Computed values

near-interface O interstitial in the o-Hf₀.₅Zr₀.₅O₂(100)/a-SiO₂ stack (1.6 Å into the orthorhombic Hf0.5Zr0.5O2 from interface 2, bonded to 2 Hf + 1 O + 1 Zr at charge +2, bonded to 1 Hf + 2 Zr at charge -2) was studied in TASK (remark: one site in one model; shallow levels aren't counted; includes a wider rearrangement of the stack; the defect moves or rebonds away from this site), where its stable charge with the Fermi level at the VBM of orthorhombic Hf0.5Zr0.5O2 equals 1 e and its stable charge with the Fermi level at the CBM of orthorhombic Hf0.5Zr0.5O2 equals -2 e. Within HSE06, interstitial O near the interface of orthorhombic Hf0.5Zr0.5O2(100) on amorphous Al2O3 (4.7 Å into the orthorhombic Hf0.5Zr0.5O2 from interface 2, bonded to 1 Hf + 2 Zr at charge 0, bonded to 2 Hf + 2 Zr at charge -2) (remark: one site in one model; shallow levels aren't counted; the defect moves or rebonds away from this site; its depth differs with its charge) is found to have a stable charge with the Fermi level at the VBM of orthorhombic Hf0.5Zr0.5O2 of 0.00 e and a stable charge with the Fermi level at the CBM of orthorhombic Hf0.5Zr0.5O2 of -2 e.